crystal; space group; method; result
lead tin telluride PbSn2Te3; P-3m1; r²SCAN; "G_VRH 29.24 GPa; modulus of elasticity (Hill average) 71.65 GPa; C11 80.42 GPa; C12 17.62 GPa; C13 31.93 GPa"
Ti3Au2Ga; P4/mmm; PET-OMAD-S (machine-learned potential); "G_VRH 46.46 GPa; modulus of elasticity (Hill average) 125.1 GPa; C11 152.3 GPa; C12 113.4 GPa; C13 127.5 GPa; C33 200.8 GPa"
KGaGe; P63/mmc; GGA-PBEsol; "G_VRH 24.00 GPa; modulus of elasticity (Hill average) 57.81 GPa; C11 108.7 GPa; C12 27.78 GPa; C13 4.81 GPa"
Sc3Ir2Ag intermetallic; P4/mmm; GGA-PBEsol; "G_VRH 54.10 GPa; modulus of elasticity (Hill average) 143.1 GPa; C11 209.5 GPa; C12 107.0 GPa; C13 105.6 GPa; C33 163.4 GPa"
Zr3TiO; Pm-3m; SevenNet-l3i5 (machine-learned potential); "G_VRH 28.92 GPa; modulus of elasticity (Hill average) 81.08 GPa; C11 170.5 GPa; C12 121.5 GPa; C44 32.31 GPa; Hill-averaged Poisson ratio 0.402"
francium sodium tantalum oxide FrNa2TaO4; I-42m; GGA-PBEsol; "G_VRH 17.76 GPa; modulus of elasticity (Hill average) 46.47 GPa; C11 78.69 GPa; C12 32.58 GPa; C13 24.57 GPa"
Be3Zn2Se2Te3; R3m; PET-OMat-S (machine-learned potential); "G_VRH 31.82 GPa; modulus of elasticity (Hill average) 79.95 GPa; C11 99.55 GPa; C12 32.41 GPa; C13 28.03 GPa; C33 116.7 GPa"
Sc2PdAg intermetallic; P4/mmm; PET-OMAD-S (machine-learned potential); "G_VRH 34.82 GPa; modulus of elasticity (Hill average) 93.32 GPa; C11 127.6 GPa; C12 82.16 GPa; C13 83.70 GPa; C33 121.6 GPa"